formula	space group	system	functional	remark	calculated electronic band gap [eV]
C7H6N4S3	P-1	-	r2SCAN+D3(BJ)	doubtful: the cell isn't fully relaxed	1.95
NbO10Ta3	P1	ε_[100] = +3%, uniaxial	DD-RSH-CAM	-	5.22
CdMgSe6Zn4	P3m1	ε_[1-100] = -0.75%, uniaxial	r2SCANh	-	2.03
AlBSb2	R3m	-	TM	-	0.00
CdGeO6Zn3	R3m	at the lattice parameters of CdZn3SnO6	HSE06	-	1.21
2H-BaNiO3	-	-1% isotropic strain within the (0001) plane	HSE06	-	3.23
Nb3SnS6	P6322	-	PBEsol	-	0.00
AlPd5	P4/mmm	-	HSE06	-	0.00
Al6NiTi	C2/m	-	PBEsol	-	0.00
I2KTl	R-3m	under 8 GPa pressure	r2SCAN	-	2.77
N2Pt	Pa-3	ε_[001] = +1.5%, uniaxial	HSE06	-	2.51
CrOPSi	Pmc21	-	HSE06	not the ground state	0.00
Al5Ga3N8	C222	-	PBEsol	-	2.24
Nb3VAu2	P1	-	MS-B86bl	-	0.00
CH4N2Te	P21212	under 0.5 GPa pressure	r2SCAN+D4	-	2.24
AlBNP	C2/m	under 15 GPa pressure	rev-vdW-DF2	-	1.08